{"formula": "the aqueous equilibrium [VO(OH)3] + HF ⇌ [VOF(OH)2] + H2O", "xc": "PBE0-D3(BJ)/SMD//B3LYP-D4 with no outer waters", "remark": "not checked against measurements, and ωB97M-V/SMD's mean absolute error on binding constants is 8.1 log units", "decadic logarithm of Keq at 25 °C": 4.4}
{"formula": "the aqueous equilibrium [Hf(OH)2(H2O)6]²⁺ + NH2OH ⇌ [Hf(NH2O)(OH)(H2O)5]²⁺ + 2 H2O", "case": "ligand, in any protonation state: hydroxylamine", "xc": "ωB97M-V/SMD//B3LYP-D4 with 12 explicit outer waters plus a DLPNO-CCSD(T) correction found without them", "remark": "not checked against measurements, and ωB97M-V/SMD's mean absolute error on binding constants is 1.8 log units", "decadic logarithm of Keq at 25 °C": 6.2}